[HSE06+D3] monoclinic SnTiHfSe₅S (space group Cm): mean S–neighbor distance (3 nearest neighbors) = 2.467 Å, mean Se–neighbor distance (3 nearest neighbors) = 2.648 Å
[HSE] orthorhombic chromium tungsten molybdenum carbide (Cr₂WMoC₄) (space group Pmm2), Ni-on-Cr substitution (NiCr) (site 2 of 2), 1-in-8 replacement (remark: doubtful: it includes the strain energy of another functional's geometry): energy of substitution = 1.78 eV
[r²SCAN] triclinic CuRb₄Si₂O₇ (space group P1̄), neutral native O interstitial (Oᵢ), 28-atom cell, μ_i = μ_i(pure element): energy of formation = 0.91 eV
[MS-B86bl] PdAl2 (space group Pnma), Cd substituting for Al (10-fold site), 1 in 16 (remark: doubtful: it includes the strain energy of another functional's geometry): energy of substitution = 0.48 eV
[MN15-L] D019 SnFe₃, Pt-on-Sn substitution (PtSn), 1-in-6 replacement (remark: doubtful): net magnetic moment of the simulation cell (spin only) = 50.73 μ_B
[PBEsol+DMFT] tetragonal Ir₄NiCuGa₂ intermetallic (space group P4/mmm): largest long-lived d-shell local moment in the paramagnetic state = 0.364 μ_B, largest instantaneous d-shell moment m_inst = 1.081 μ_B
[r2SCAN+SOC] orthorhombic BaPtPdAl₂ intermetallic (space group Cmme), (110) slab, 8.9 Å thin film: electronic density of states near the Fermi level (within about 0.2 eV) = 0.469 states/eV per atom
[HSE06+D3(BJ)] BSeS (space group P-1), Sb substituting for Se, 1 in 12: calculated largest energy gap near the Fermi level = 1.081 eV, calculated energy separation between the highest filled and lowest empty states = 1.081 eV, net magnetic moment of the simulation cell (spin only) = 1 μ_B, highest spin moment of any atom = 0.179 μ_B
[r2SCAN0] andalusite (Al₂SiO₅), Ag-on-Al substitution (AgAl) (6-fold site), 1-in-8 replacement: calculated largest energy gap near the Fermi level = 3.462 eV, calculated energy separation between the highest filled and lowest empty states = 3.307 eV [observed: undoped Al2SiO5 (andalusite, Pnnm): band gap 9.2 eV (300 K, normal-incidence specular reflectance)]
[HSE] tetragonal palladium tin selenide (Pd₅SnSe) (space group P4/mmm), neutral Pd vacancy (VPd) (12-fold site), 28-atom cell, μ_i = μ_i(pure element) (remark: doubtful: it includes the strain energy of another functional's geometry): energy of formation = 1.42 eV
[r2SCAN+rVV10] cubic MgYScAl intermetallic (space group F4̄3m): calculated energy band gap = 0.00 eV
[LDA] monoclinic Pt₂Ti₂S₃Se₅ (space group Pm), neutral S vacancy (VS) (site 2 of 3), 24-atom cell, μ_i = μ_i(pure element) (remark: doubtful: it includes the strain energy of another functional's geometry): energy of formation = 2.77 eV
[GGA-PBEsol] GeBiTe3 (space group P-1), Ga substituting for Ge, 1 in 6: energy of substitution = -0.35 eV
[PET-OMat-S (machine-learned potential)] BaPb4Se5 (space group Immm): volume = 31.5 A^3/atom
[r²SCAN] In3Se4 (space group R-3m), Ir substituting for In (6-fold site), 1 in 12 (remark: doubtful: it includes the strain energy of another functional's geometry): energy of substitution = 1.30 eV
[GGA-PBEsol] tetragonal magnesium iridium germanide (MgIrGe) (space group P4/nmm): electronic density of states near the Fermi level (within about 0.2 eV) = 0.406 states/eV per atom, Hill shear modulus = 47.96 GPa, polycrystalline Young's modulus (Hill) = 126.6 GPa, elastic constant C11 = 206.2 GPa, elastic constant C12 = 88.01 GPa, elastic constant C13 = 68.18 GPa
[GGA-PBEsol] monoclinic SnGe₂STe₂ (space group Pm), Bi-on-Sn substitution (BiSn) (next to 3 S and 3 Te), 1-in-4 replacement: calculated energy separation between the highest filled and lowest empty states = 0.000 eV
[r2SCAN+D3(BJ)] monoclinic sodium bismuth hafnium oxide (NaBiHf₂O₆) (space group C2/m), vanadium-on-Hf substitution, 1-in-6 replacement: net magnetic moment of the simulation cell (spin only) = 1 μ_B
[r2SCAN+rVV10] CdSnAt4 (space group P21/m): bulk modulus B = 17 GPa
[r²SCAN] hexagonal CaZnSn intermetallic (space group P6₃mc), (101̄0) slab, 4.0 Å thin film: electronic density of states near the Fermi level (within about 0.2 eV) = 0.318 states/eV per atom
[LDA] tetragonal Zn₂SiGeP₄ (space group I4̄): bulk modulus B = 93 GPa
[GGA-PBEsol] Sc4Ga2CN (space group P-3m1): electronic density of states near the Fermi level (within about 0.4 eV) = 0.563 states/eV per atom
[MACE-MPA-0+D3(BJ) (machine-learned potential)] monoclinic indium gallium nitride (In₅GaN₆) (space group P2), Sn-on-In substitution (SnIn) (site 2 of 3), 1-in-10 replacement: energy of substitution = 0.25 eV
[HSE] monoclinic Ti₆C₅F (space group C2/m), neutral C vacancy (VC) (site 3 of 3), 36 atoms per supercell: electronic density of states near the Fermi level (within about 0.4 eV) = 0.248 states/eV per atom
[GGA-PBEsol] TlAuI6 (space group C2/m), (010) surface, 11.2 Å film: ionization potential = 5.78 eV
[MACE-MPA-0 (machine-learned potential)] orthorhombic calcium metagermanate perovskite, (100) slab, 5.3 Å thin film: surface energy per unit area = 0.86 J m-2
[PBEsol+DMFT] tetragonal scandium iron sulfide (Sc₂FeS₄) (space group I4₁/amd), neutral Sc vacancy (VSc), 28 atoms per supercell: largest long-lived d-shell local moment in the paramagnetic state = 3.390 μ_B, largest instantaneous d-shell moment m_inst = 3.484 μ_B
[sX-LDA] rhombohedral actinium thallium selenide (AcTlSe₂) (space group R3̄m), (112̄0) slab, 4.5 Å thin film: calculated minimum direct band gap = 2.463 eV
[PET-OMat-S (machine-learned potential)] tetragonal scandium telluride (Sc₂Te) (space group I4/mmm): volume = 22.9 A^3/atom
[HSE06+D3] monoclinic aluminum telluride (Al₂Te₅) (space group C2/m): mean interlayer spacing ⟨d⟩ = 6.931 Å
[HSE] rhombohedral hafnium tungsten titanium carbide (Hf₂WTiC₄) (space group R3m): electronic density of states near the Fermi level (within about 0.4 eV) = 0.178 states/eV per atom
[HSE] orthorhombic cesium potassium antimonide (CsKSb₃) (space group Fmmm), neutral K vacancy (VK), 30 atoms per supercell: calculated largest energy gap near the Fermi level = 0.273 eV, calculated energy separation between the highest filled and lowest empty states = 0.000 eV